Computed values

According to PET-OMat-S (machine-learned potential), neutral hydrogen in an interstitial position in rhombohedral Y3Sc2In2N7 (space group R3m, #160) (42-atom cell, chemical potentials of the pure elements) has a formation energy of 0.68 eV.

According to HSE06, Y substituting for Ca in Ca2Nb2O7 (space group Fd-3m) (1 in 8) has a calculated widest gap in the density of states around EF of 2.621 eV, a calculated HOMO-LUMO gap of 0.278 eV, a total magnetic moment per cell of 1 μB and a highest spin moment of any atom of 0.332 μB. Experiment gives undoped Ca2Nb2O7 (phase not stated) a band gap of 4.3 eV (powder).

At the rVV10 level, a neutral Se-on-Ga antisite (site 1 of 4) in Ga4TeSe3 (space group P21/m) (32-atom cell) shows a total magnetic moment per cell of 0.994 μB and a highest spin moment of any atom of 0.327 μB.

According to r²SCAN, a neutral tantalum vacancy defect in tetragonal Ta4AlGe (space group I422, #97) (supercell of 24 atoms) has an electronic density of states near the Fermi level (within about 0.4 eV) of 0.538 states/eV per atom.

According to TPSSh, Fr2CoF6 (space group Fm-3m) (remark: doubtful: the cells may be in different spin or electronic states, so their differences needn't come from the stated change) has a calculated widest gap in the density of states around EF of 1.450 eV, a calculated HOMO-LUMO gap of 0.999 eV and a highest spin moment of any atom of 0.836 μB.

According to HSE06, a neutral tantalum vacancy defect in tetragonal Sr3Ta2O7 (space group I4/mmm, #139) (24-atom cell, chemical potentials of the pure elements) (remark: doubtful: it includes the strain energy of another functional's geometry) has a formation energy of 4.10 eV.

According to r²SCAN, a substitutional aluminum impurity at the germanium site (site 1 of 2) in tetragonal YGe2NbO8 (space group I-4m2, #119) (1 of 8 replaced) has a cell parameter a of 6.763 Å, a unit cell dimension c of 6.254 Å, a mean distance between the dopant and its 4 nearest neighbours of 1.773 Å and a relative change in volume per atom of -0.109 %.

According to WC, tetragonal Zr2Rh2Ag(100) surface (space group P4/mbm, #127) (d_slab = 3.7 Å) (remark: doubtful: it includes the strain energy of another functional's geometry) has an E_surf of 2.09 J/m^2.

At the r²SCAN level, a neutral Co vacancy in CoHfF6 (space group Fm-3m) (32-atom cell, from the pure elements) (remark: doubtful) shows a formation energy of 4.44 eV.

At the r2SCAN+SOC level, orthorhombic TaIrSi (space group Pnma, #62) shows an electronic density of states near the Fermi level (within about 0.4 eV) of 0.274 states/eV per atom.

According to r²SCAN, orthorhombic K4Cu2SbBi (space group Amm2, #38) has a cell parameter a of 6.295 Å, a b lattice parameter of 10.62 Å and a unit cell dimension c of 7.972 Å.

According to PBEsol, the (11-20) surface of Hf3TiP4 (space group P3m1) (3.6 Å film) has an electronic density of states near the Fermi level (within about 0.2 eV) of 0.468 states/eV per atom.

According to HSE06, monoclinic HfGe2SiO8 (space group C2/m, #12) has a cell parameter a of 8.772 Å, a b lattice parameter of 5.884 Å and a unit cell dimension c of 4.477 Å.

According to OFR2, Ti2VB2 (space group P4/mbm) has an electronic density of states near the Fermi level (within about 0.4 eV) of 0.891 states/eV per atom.

According to optB88-vdW, cubic TiPtCuAl(110) surface (space group F-43m, #216) (d_slab = 8.6 Å) has an E_vac − EF of 4.55 eV.

According to HSE06, W2Ni5Pt (space group C2) (middle pair) (remark: doubtful: it includes the strain energy of another functional's geometry) has a pair interaction energy (negative = attractive) of 0.191 eV.

At the r2SCAN+SOC level, neutral interstitial lanthanum in orthorhombic La2Te5 (space group Cmcm, #63) (28-atom supercell, La-rich conditions) (remark: doubtful: it includes the strain energy of another functional's geometry) shows a formation energy of 1.97 eV.

At the PBEsol level, a substitutional oxygen impurity at the fluorine site in cubic NaRhF6 (space group Fm-3m, #225) (4.17% O doping) shows a spin polarization near the Fermi level of -67.53 %, a total magnetic moment per cell of 8.981 μB and a highest spin moment of any atom of 1.098 μB.

At the PBEsol+DMFT level, the (100) surface of AgCuTeO (space group P4/nmm) (11.3 Å film) shows a calculated electronic band gap of 0.00 eV.

According to r2SCAN+D3(BJ), the (001) surface of alpha-cristobalite GeO2 (space group P41212) (5.4 Å film) has a CBM depth below vacuum of 5.61 eV.

According to r²SCAN, a neutral molybdenum vacancy defect in tetragonal MoSn5 (space group I4/mcm, #140) (24-atom supercell, Mo-rich conditions) (remark: doubtful) has a formation energy of 1.35 eV.

At the r2SCAN+D3(BJ) level, tetragonal Ti5Rh4Pt(110) surface (space group P4/mmm, #123) (d_slab = 8.2 Å) shows an E_vac − EF of 4.32 eV.

According to PBEsol, rhombohedral K3LaBr6(11-20) surface (space group R-3, #148) (d_slab = 16.5 Å) has an E_surf of 0.21 J/m^2.

According to PET-OMat-S (machine-learned potential), tetragonal Ca5Zn4Ga (space group P4/mmm, #123) has a wavenumber of the lowest-lying optical phonon at the Brillouin zone centre (negative if imaginary) of 49.16 cm⁻¹.